Computed values

crystal  system  functional  remark  core-level Cl 2p3/2 binding-energy shift (relative to Cl bonded to H in gaseous HCl) [eV]
α-cristobalite SiO<sub>2</sub> (101) with silanol number α<sub>OH</sub> = 4.9 nm⁻² (single silanols)  Cl atom (in ClH3MoO3; bonded to Mo) of the adsorbed product of the step O-MoCl2(OH)2* + H2O → O-MoCl(OH)3* + HCl (earlier: MoCl5 binds at O-H and loses Cl as HCl, then H2O replaces the grafted group's Cl with OH, releasing HCl (twice)), adsorbed at a surface density of 0.61 × 10¹⁴ per cm²  HSE06 ΔSCF on r2SCAN+rVV10 geometries  not checked against measurements; the product may have lower forms  -3.30